Within r2SCAN with HSE06 band edges, a titanium self-interstitial in SrTiO3 (space group R-3c) (remark: further charges may be stable; By its imaginary polar vibration the perfect crystal would distort at 0 K, and these numbers are for the undistorted form) is found to have a classical barrier to nonradiative capture (hole capture at charge +3) of 1.27 eV.

Within r2SCAN with HSE06 band edges, antisite niobium on the scandium sublattice in Sc11Nb3O24 (space group P1) (crystallographic site 1a located at 0.18, 0.36, 0.88) (remark: further charges may be stable) is found to have a classical barrier to nonradiative capture (hole capture at charge +1) of 3.25 eV.

Nb on Hf's site in Hf7ZrO16 (space group P1) (site 1a at 0.02 0.02 0.5) was studied in r2SCAN with HSE06 band edges, where its classical barrier to nonradiative capture (hole capture at charge 0) equals 2.54 eV.

Niobium substituting for titanium in LiTiF5 (space group C2/c) was studied in r2SCAN with HSE06 band edges (remark: further charges may be stable), where its classical barrier to nonradiative capture (hole capture at charge 0) equals 3.04 eV.

Fe on Sn's site in In2SnO5 (space group Cmcm) was studied in r2SCAN with HSE06 band edges (remark: further charges may be stable), where its classical barrier to nonradiative capture (electron capture at charge +1) equals 0.14 eV.

Within r2SCAN with HSE06 band edges, nickel substituting for magnesium in Bi2MgO4 (space group C2/m) is found to have a classical barrier to nonradiative capture (electron capture at charge +1) of 0.18 eV.